DFT-LDA predicts that ZrTi3Si4 in Pmm2 has a length of lattice vector a of 3.630 Å, a cell length b of 7.413 Å, a c of 4.436 Å, a calculated density of 4.829 g/cc and a nearest-neighbor distance averaged over all atoms of 2.583 Å.

GGA-PBE gives DyFe2Al in P-3m1 a length of lattice vector a of 5.287 Å and a c of 16.26 Å.

GGA-PBE gives Mg6SnZnSe8 in C2/m ((001) in-plane biaxial strain of -3%) a length of lattice vector a of 13.24 Å, a cell length b of 7.640 Å, a c of 6.931 Å, a calculated density of 4.804 g/cc, a nearest-neighbor distance averaged over all atoms of 2.714 Å and a distance from selenium to the closest atom in its first coordination shell of 2.673 Å.

GGA-PBE gives InGa3As4 in Amm2 a length of lattice vector a of 4.138 Å, a cell length b of 8.294 Å, a c of 11.74 Å, a calculated density of 5.141 g/cc and a nearest-neighbor distance averaged over all atoms of 2.512 Å.

PBE+D3(BJ) gives TaMoS3Se in P3m1 ((0001) in-plane biaxial strain of +2%) a length of lattice vector a of 3.322 Å, a c of 12.12 Å, a calculated density of 6.479 g/cc, a nearest-neighbor distance averaged over all atoms of 2.471 Å, a distance from molybdenum to the closest atom in its first coordination shell of 2.441 Å and a first-shell Mo bond distance (max.) of 2.441 Å.

PBE+U gives K3Fe2CoF9 in P4/mmm a length of lattice vector a of 4.183 Å and a c of 12.40 Å.

r2SCAN+D3(BJ) gives Sn2S3Se in Cm (at 6 GPa) a length of lattice vector a of 22.99 Å, a cell length b of 3.628 Å, a c of 6.277 Å, a calculated density of 5.441 g/cc, a nearest-neighbor distance averaged over all atoms of 2.558 Å and a distance from selenium to the closest atom in its first coordination shell of 2.639 Å.

GGA-PBE gives Ti3VCo8 in R3m a length of lattice vector a of 4.679 Å and a c of 22.93 Å.

GGA-PBE gives SrSc2SnO6 in R32 a length of lattice vector a of 5.682 Å, a c of 14.30 Å, a calculated density of 4.885 g/cc, a nearest-neighbor distance averaged over all atoms of 2.052 Å, a distance from oxygen to the closest atom in its first coordination shell of 2.005 Å and a first-shell O bond distance (max.) of 2.249 Å.

GGA-PBE predicts that antiperovskite Ni3ZnC has a length of lattice vector a of 3.771 Å, a calculated density of 7.851 g/cc and a nearest-neighbor distance averaged over all atoms of 2.042 Å.

GGA-PBE gives MnS in P63/mmc a length of lattice vector a of 3.542 Å, a c of 5.929 Å, a calculated density of 4.486 g/cc, a nearest-neighbor distance averaged over all atoms of 2.526 Å, a distance from sulfur to the closest atom in its first coordination shell of 2.526 Å and a first-shell S bond distance (max.) of 2.526 Å. Experiment gives MnS (alabandite, Fm-3m) a density of 4.055 g/cm³ (at STP).

GGA-PBE gives YErFeSe4 in Cmc2_1 a length of lattice vector a of 3.960 Å, a cell length b of 12.61 Å and a c of 13.30 Å.

GGA-PBE predicts that Ti2V2Si3Ge in Pm has a length of lattice vector a of 4.933 Å, a cell length b of 3.666 Å, a c of 6.378 Å, a calculated density of 5.105 g/cc, a nearest-neighbor distance averaged over all atoms of 2.475 Å and a β angle of the conventional unit cell of 91.37 deg.

GGA-PBE gives hexagonal GdH3O3 ((0001) in-plane biaxial strain of +1%) a length of lattice vector a of 6.479 Å, a c of 3.597 Å, a calculated density of 5.289 g/cc, a nearest-neighbor distance averaged over all atoms of 1.186 Å, a distance from gadolinium to the closest atom in its first coordination shell of 2.460 Å and a first-shell Gd bond distance (max.) of 2.812 Å. As measured, unstrained GdH3O3 (P63/m) has a density of 5.56 g/cm³. As measured, unstrained GdH3O3 (hexagonal, P63/m) has a = 6.329, c = 3.631 Å.

GGA-PBEsol gives Ti2AlO4 in Fd-3m a length of lattice vector a of 8.269 Å, a calculated density of 4.386 g/cc, a nearest-neighbor distance averaged over all atoms of 1.855 Å, a distance from aluminum to the closest atom in its first coordination shell of 1.764 Å and a first-shell Al bond distance (max.) of 1.764 Å.

PBE+D3(BJ) predicts that MoCrO6 in Pm has a length of lattice vector a of 4.291 Å, a cell length b of 6.143 Å, a c of 4.954 Å, a calculated density of 3.393 g/cc, a nearest-neighbor distance averaged over all atoms of 1.667 Å and a β angle of the conventional unit cell of 113.9 deg.